First-principles data

* beta-gallium(III) oxide (C2/m, no. 12), defect pair of a Ga vacancy and N on the O site, charge +3, spin 1/2, on the Ga site with 4 O at a mean 1.84 Å and the O site with 3 Ga at a mean 1.91 Å, about Cs symmetry, nucleus: Ga with 4 O at 1.83 to 1.86 Å, 5.49 Å from the atom with the most spin: r2SCAN on HSE06 geometries (remark: the isotropic part lacks core polarization; in a test radical the isotropic part was over 25% off the all-electron value) isotropic hyperfine parameter a(⁶⁹Ga) 13.0 MHz, Ga-69 dipolar hyperfine constant A_dip (A∥ = A_iso + 2A_dip) 0.57 MHz
* wurtzite gallium(III) nitride, N self-interstitial, charge +2, spin 1/2, about C1 symmetry, nucleus: Ga with 4 N at 1.88 to 2.05 Å, 2.7 Å from the atom with the most spin: DD-PBE0 on HSE06 geometries (remark: the isotropic part lacks core polarization) isotropic hyperfine parameter a(⁶⁹Ga) 67.2 MHz, Ga-69 dipolar hyperfine constant A_dip (A∥ = A_iso + 2A_dip) 20.6 MHz